An N atom (bonded to 2 C and Si) of intact adsorbed SiH2(NEt2)2 on Ru(0001) surface with a 1/4 ML p(2×2) oxygen adlayer in hcp hollow sites (adsorption density 0.57 nm⁻²) was studied in r2SCAN ΔSCF on r2SCAN+rVV10 geometries (remark: its lab check passed, but had no case like this; partly dissociated, with a bond stretched by over 18%; at best metastable, as a reacted form is lower; a bond of the surface opens), where its N 1s binding energy (referenced to the Fermi level, calibrated to one measured line) equals 398.10 eV.

Within DD-PBE0 on HSE06 geometries, the Te-In pair (Te_{Si}–In_{Si}) in diamond cubic Si (charge 0, spin 1/2, about C3v symmetry, nucleus: Si with 4 Si at 2.35 to 2.36 Å, 3.63 Å from the atom with the most spin, mean of 6 alike) (remark: the cell is far too small for this state) is found to have a Voronoi spin population of the atom of 0.011 electrons.

a substrate-free HfO2 film 8 cation layers thick, cut parallel to the (112) plane of the tetragonal P42/nmc crystal (hkl for a 3.6 × 3.6 × 5.2 Å cell, 3 O_ads (peroxo) per 36 Å² cell per side) was studied in LDA on r2SCAN+rVV10 geometries (remark: not checked against measurements; the bare film is only metastable; it may have no barrier to the lower form; only metastable), where its reaction energy per O added to the bare film as a peroxide from O2 (negative if favourable) equals -0.047 eV.

Within ωB97M-V//ωB97X-D3(BJ), gaseous Pt(vtms)(CO)2 (name: dicarbonyl(vinyltrimethylsilane)platinum) (remark: not checked against measurements) is found to have a first vertical ionization energy of 8.77 eV, an adiabatic IE of 7.99 eV, an EA_vert of 0.28 eV, an EA (adiabatic) of 0.46 eV and a vertical detachment energy of the anion of 0.65 eV.

Within HSE06 on r2SCAN+rVV10 geometries, AlN in the flat-layer P6_3/mmc-type hexagonal structure (planarity imposed), with Ca on 16.7% and Zr on 16.7% of cation sites (epitaxially strained to the (0001) plane of the wurtzite phase at +2% biaxial strain, single Al32Ca8Zr8N48 SQS) (remark: this method missed its lab check) is found to have a calculated band gap Eg (counting any defect levels) of 1.62 eV.

Within rev-vdW-DF2 on r2SCAN+rVV10 geometries, one H2 molecule in silicon-rich a-SiN:H ([H] = 13 at.%, cell composition Si52N56H16) (remark: not checked against measurements; the glass is a bond-switching model; in some cells what the saddle joins is unconfirmed, or a lower path may be missing, or the top is approximate, as no saddle converged) is found to have an activation energy for permeation, from the gas phase to the top of the easiest path through the glass (median of 5 cells) of 1.56 eV and an activation energy for diffusion, from the most stable site to the top of the easiest path through the glass (median of 5 cells) of 1.53 eV.

gaseous BMe3(PMe3) (name: trimethyl(trimethylphosphine)boron) was studied in G0W0@ωB97X-D3(BJ)//ωB97X-D3(BJ), where its binding energy of occupied level 7, counted from the highest, with levels of like energy grouped equals 14.9 eV, its binding energy of occupied level 8, counted from the highest, with levels of like energy grouped equals 15.5 eV, its binding energy of occupied level 9, counted from the highest, with levels of like energy grouped equals 16.1 eV and its binding energy of occupied level 10, counted from the highest, with levels of like energy grouped equals 18.7 eV.

Within DD-PBE0 on HSE06 geometries, the Si-Si pair (Si_{Zr}–Si_{Zr}) in m-ZrO2 (charge +1, spin 1/2, about C1 symmetry, nucleus: Si with 4 O at 1.64 to 1.66 Å, part of the defect, 2.89 Å from the atom with the most spin) is found to have a Voronoi spin population of the atom of -0.004 electrons.

The reaction Ca* + 2 F* + 2 Zn(C2H5)2(g) → Ca vacancy + Ca(C2H5)2(g) + 2 ZnF(C2H5)(g) at a top Ca atom (originally bonded to 7 F) on CaF2(111) (1.52 nm² cell) was studied in RPBE//r2SCAN+rVV10 (remark: r2SCAN+rVV10 missed its lab check on which materials etch), where its ΔE_rxn per atom removed (overall reaction) equals 7.95 eV.

a Ga vacancy near the interface of SiO2 on GaN(1-100) (6.2 Å into the GaN from interface 2, at a site bonded to 4 N) was studied in HSE06 (remark: one site in one model; the defect moves or rebonds away from this site; a broken-symmetry spin state; this method missed its lab check), where its effective electron correlation energy, U_eff, of the defect in charge state +2 equals 0.51 eV and its effective electron correlation energy, U_eff, of the defect in charge state +1 equals -0.41 eV.

the aqueous oxidation of the Si-Si bond of SiF3-SiH3 (a cluster model of silicon) by H2O2 with NH3 (3 further explicit waters, etchant at 1 mol/L, its parts already together, multistep oxidation) was studied in ωB97M-V/C-PCM//B3LYP-D4 (remark: this method missed its lab check), where its Gibbs free energy of the reactant complex relative to the separated reactants at 25 °C equals 29.1 kJ/mol, its G(TS1) − G(separated reactants) for Si–O formation at 25 °C equals 35.1 kJ/mol, its ΔG(INT1, adduct) at 25 °C relative to separated reactants equals 37.7 kJ/mol, its ΔG(separated reactants → adduct Int2) at 25 °C equals -11.9 kJ/mol, its TS3 ΔG relative to infinitely separated reactants, Si-O bond formation, Si-Si bond cleavage, O-O bond cleavage and H transfer, 25 °C equals 23.6 kJ/mol and its Gibbs free energy of the product complex relative to the separated reactants at 25 °C equals -569.8 kJ/mol.

Within HSE06 on r2SCAN geometries, an O atom (neighbours Ga at 1.86 Å (which has 4 O), Zn at 2.00 Å (4 O), Zn at 2.01 Å (2 O), Zn at 2.31 Å (4 O); 2.87 Å from the defect) at an O vacancy with one H 2.3 Å away (charge -1; as H on metal; the missing O was bonded to 1 Ga and 3 Zn; the metals nearest to the vacant site are Zn at 1.3 Å, Ga at 1.5 Å, Zn at 2.0 Å, Zn at 2.4 Å and Zn at 3.5 Å) in amorphous oxide of Ga and Zn in the atomic ratio 1:5 (remark: such values missed their lab check; a learned potential made the glass; metals trap two of the electrons, and in HSE06 such forms are almost never as stable as charge +1) is found to have a ¹⁷O quadrupole coupling constant (C_Q) of -3.52 MHz and a quadrupolar asymmetry parameter ηQ of 0.80.